DFT results

According to r2SCAN meta-GGA, AgCuF4 (C2/c, no. 15) has a single-crystal elastic constant C44 of 16.2 GPa, a single-crystal elastic constant C55 of 18.8 GPa, a single-crystal elastic constant C66 of 25.2 GPa, a single-crystal elastic constant C15 of 1.1 GPa, a single-crystal elastic constant C25 of -2.4 GPa and a single-crystal elastic constant C35 of 0.4 GPa.
According to r2SCAN meta-GGA, Ba3Bi(BO3)3 (R-3, no. 148) has a single-crystal elastic constant C11 of 106 GPa, a single-crystal elastic constant C12 of 45.5 GPa, a single-crystal elastic constant C13 of 57.4 GPa, a single-crystal elastic constant C33 of 153 GPa, a single-crystal elastic constant C44 of 41.2 GPa and a single-crystal elastic constant C14 of -3.8 GPa.
At the r2SCAN meta-GGA level, CuBeGaSe3 (Cm, no. 8) shows a single-crystal elastic constant C46 of -10.1 GPa.
At the r2SCAN meta-GGA level, Ca4SiP4 (P-43n) shows a single-crystal elastic constant C11 of 114 GPa, a single-crystal elastic constant C12 of 35.1 GPa and a single-crystal elastic constant C44 of 38.4 GPa.
At the r2SCAN+U level, Ce2SiO4Te (Pbcm, no. 57) shows a single-crystal elastic constant C11 of 212 GPa, a single-crystal elastic constant C12 of 88.7 GPa, a single-crystal elastic constant C13 of 66.1 GPa, a single-crystal elastic constant C22 of 160 GPa, a single-crystal elastic constant C23 of 70.8 GPa and a single-crystal elastic constant C33 of 176 GPa.
At the r2SCAN meta-GGA level, MgMo2Rh3 (P4/mmm, no. 123) shows a single-crystal elastic constant C11 of 421 GPa, a single-crystal elastic constant C12 of 85.3 GPa, a single-crystal elastic constant C13 of 146 GPa, a single-crystal elastic constant C33 of 273 GPa, a single-crystal elastic constant C44 of 135 GPa and a single-crystal elastic constant C66 of 71.3 GPa.
At the r2SCAN+rVV10 level, Ba2AuP3 (P2_1/c, no. 14) shows a single-crystal elastic constant C46 of -4.6 GPa.
According to r2SCAN meta-GGA, Mg8Ir2Zn (C2/m, no. 12) has a single-crystal elastic constant C11 of 112 GPa, a single-crystal elastic constant C12 of 34.3 GPa, a single-crystal elastic constant C13 of 31.0 GPa, a single-crystal elastic constant C22 of 127 GPa, a single-crystal elastic constant C23 of 50.7 GPa and a single-crystal elastic constant C33 of 112 GPa.
According to r2SCAN meta-GGA, Mo2NiPt (Pmmn, no. 59) has a single-crystal elastic constant C11 of 502 GPa, a single-crystal elastic constant C12 of 157 GPa, a single-crystal elastic constant C13 of 191 GPa, a single-crystal elastic constant C22 of 472 GPa, a single-crystal elastic constant C23 of 192 GPa and a single-crystal elastic constant C33 of 438 GPa.
According to r2SCAN meta-GGA, SrHg2O2Cl2 (P2_1/c, no. 14) has a single-crystal elastic constant C46 of 0.9 GPa.
At the r2SCAN+U level, FeAlW2O8 (P-1, no. 2) shows a single-crystal elastic constant C45 of 10.6 GPa, a single-crystal elastic constant C46 of -12.3 GPa and a single-crystal elastic constant C56 of -6.9 GPa.
According to r2SCAN meta-GGA, TaCrB3 (Cmcm) has a single-crystal elastic constant C44 of 240 GPa, a single-crystal elastic constant C55 of 255 GPa and a single-crystal elastic constant C66 of 231 GPa.